Simulation summary

* Pd7Ca [Fm-3m]: r2SCAN imaginary part of the dielectric constant due to interband transitions at 0.5 eV 117, imaginary part of the dielectric constant due to interband transitions at 0.75 eV 58, imaginary part of the dielectric constant due to interband transitions at 1 eV 41, imaginary part of the dielectric constant due to interband transitions at 1.25 eV 31, imaginary part of the dielectric constant due to interband transitions at 1.5 eV 19, imaginary part of the dielectric constant due to interband transitions at 2 eV 16
* Pd2Ca4N [I4/mmm]: r2SCAN imaginary part of the dielectric constant due to interband transitions at 0.5 eV 17, imaginary part of the dielectric constant due to interband transitions at 0.75 eV 3.4, imaginary part of the dielectric constant due to interband transitions at 1 eV 3.0, imaginary part of the dielectric constant due to interband transitions at 1.25 eV 3.7, imaginary part of the dielectric constant due to interband transitions at 1.5 eV 8.2, imaginary part of the dielectric constant due to interband transitions at 2 eV 18
* La3Ni4Cu2 [C2/m]: r2SCAN imaginary part of the dielectric constant due to interband transitions at 0.5 eV 59, imaginary part of the dielectric constant due to interband transitions at 0.75 eV 31, imaginary part of the dielectric constant due to interband transitions at 1 eV 26, imaginary part of the dielectric constant due to interband transitions at 1.25 eV 28, imaginary part of the dielectric constant due to interband transitions at 1.5 eV 31, imaginary part of the dielectric constant due to interband transitions at 2 eV 24
* ZnIr5Nb4 [P4/mmm]: r2SCAN imaginary part of the dielectric constant due to interband transitions at 0.5 eV 68, imaginary part of the dielectric constant due to interband transitions at 0.75 eV 36, imaginary part of the dielectric constant due to interband transitions at 1 eV 16, imaginary part of the dielectric constant due to interband transitions at 1.25 eV 11, imaginary part of the dielectric constant due to interband transitions at 1.5 eV 11, imaginary part of the dielectric constant due to interband transitions at 2 eV 25
* CuAu2Si [Imm2]: r2SCAN imaginary part of the dielectric constant due to interband transitions at 0.5 eV 50, imaginary part of the dielectric constant due to interband transitions at 0.75 eV 52, imaginary part of the dielectric constant due to interband transitions at 1 eV 41, imaginary part of the dielectric constant due to interband transitions at 1.25 eV 27, imaginary part of the dielectric constant due to interband transitions at 1.5 eV 21, imaginary part of the dielectric constant due to interband transitions at 2 eV 23
* Au3CuLa4 [Pmm2]: r2SCAN imaginary part of the dielectric constant due to interband transitions at 3 eV 6.4, imaginary part of the dielectric constant due to interband transitions at 5 eV 5.6
* Cu4Ti3Si6 [I4/mmm]: r2SCAN imaginary part of the dielectric constant due to interband transitions at 3 eV 17, imaginary part of the dielectric constant due to interband transitions at 5 eV 12
* YMg5Au6 [P2/m]: r2SCAN imaginary part of the dielectric constant due to interband transitions at 3 eV 4.3, imaginary part of the dielectric constant due to interband transitions at 5 eV 3.8
* Ir7Tb4Ge6 [Im-3m]: r2SCAN imaginary part of the dielectric constant due to interband transitions at 3 eV 18, imaginary part of the dielectric constant due to interband transitions at 5 eV 11
* ZnAuAgCu [I-4m2]: r2SCAN imaginary part of the dielectric constant due to interband transitions at 0.5 eV 45, imaginary part of the dielectric constant due to interband transitions at 0.75 eV 21, imaginary part of the dielectric constant due to interband transitions at 1 eV 7.3, imaginary part of the dielectric constant due to interband transitions at 1.25 eV 3.5, imaginary part of the dielectric constant due to interband transitions at 1.5 eV 2.0, imaginary part of the dielectric constant due to interband transitions at 2 eV 0.92
* ErNiGa [Pnma]: r2SCAN imaginary part of the dielectric constant due to interband transitions at 3 eV 12, imaginary part of the dielectric constant due to interband transitions at 5 eV 7.4
* CuRhLaSi2 [I-4m2]: r2SCAN imaginary part of the dielectric constant due to interband transitions at 3 eV 11, imaginary part of the dielectric constant due to interband transitions at 5 eV 9.2
* InMg [C2/m]: r2SCAN imaginary part of the dielectric constant due to interband transitions at 0.5 eV 110, imaginary part of the dielectric constant due to interband transitions at 0.75 eV 41, imaginary part of the dielectric constant due to interband transitions at 1 eV 33, imaginary part of the dielectric constant due to interband transitions at 1.25 eV 28, imaginary part of the dielectric constant due to interband transitions at 1.5 eV 36, imaginary part of the dielectric constant due to interband transitions at 2 eV 22
* LaNiRhGa [R3m]: r2SCAN imaginary part of the dielectric constant due to interband transitions at 3 eV 14, imaginary part of the dielectric constant due to interband transitions at 5 eV 5.1
* Zn2AgNi [P4/mmm]: r2SCAN imaginary part of the dielectric constant due to interband transitions at 3 eV 14, imaginary part of the dielectric constant due to interband transitions at 5 eV 6.4
* Pt5Ga2Al [Pbam]: r2SCAN imaginary part of the dielectric constant due to interband transitions at 0.5 eV 30, imaginary part of the dielectric constant due to interband transitions at 0.75 eV 31, imaginary part of the dielectric constant due to interband transitions at 1 eV 42, imaginary part of the dielectric constant due to interband transitions at 1.25 eV 46, imaginary part of the dielectric constant due to interband transitions at 1.5 eV 39, imaginary part of the dielectric constant due to interband transitions at 2 eV 24
* SnRu2Mg2Ge [P4mm]: r2SCAN imaginary part of the dielectric constant due to interband transitions at 3 eV 11, imaginary part of the dielectric constant due to interband transitions at 5 eV 8.5
* PdIr2Sc3 [P4/mmm]: r2SCAN imaginary part of the dielectric constant due to interband transitions at 3 eV 7.6, imaginary part of the dielectric constant due to interband transitions at 5 eV 16
* CrMo2V [P4/mmm]: r2SCAN imaginary part of the dielectric constant due to interband transitions at 0.5 eV 52, imaginary part of the dielectric constant due to interband transitions at 0.75 eV 37, imaginary part of the dielectric constant due to interband transitions at 1 eV 44, imaginary part of the dielectric constant due to interband transitions at 1.25 eV 41, imaginary part of the dielectric constant due to interband transitions at 1.5 eV 34, imaginary part of the dielectric constant due to interband transitions at 2 eV 36
* Sn4Au3ScSr2 [P-4m2]: r2SCAN imaginary part of the dielectric constant due to interband transitions at 3 eV 13, imaginary part of the dielectric constant due to interband transitions at 5 eV 5.5
* Rh3Ba4C5 [C2/m]: r2SCAN imaginary part of the dielectric constant due to interband transitions at 3 eV 8.1, imaginary part of the dielectric constant due to interband transitions at 5 eV 4.0
* FePt2Zn [I4/mmm]: r2SCAN imaginary part of the dielectric constant due to interband transitions at 3 eV 19, imaginary part of the dielectric constant due to interband transitions at 5 eV 6.7
* Ni5SiS2 [I4/mmm]: r2SCAN+rVV10 imaginary part of the dielectric constant due to interband transitions at 3 eV 7.4, imaginary part of the dielectric constant due to interband transitions at 5 eV 6.1
* YMg7Zn5 [Imm2]: r2SCAN imaginary part of the dielectric constant due to interband transitions at 0.5 eV 101, imaginary part of the dielectric constant due to interband transitions at 0.75 eV 72, imaginary part of the dielectric constant due to interband transitions at 1 eV 48, imaginary part of the dielectric constant due to interband transitions at 1.25 eV 50, imaginary part of the dielectric constant due to interband transitions at 1.5 eV 50, imaginary part of the dielectric constant due to interband transitions at 2 eV 30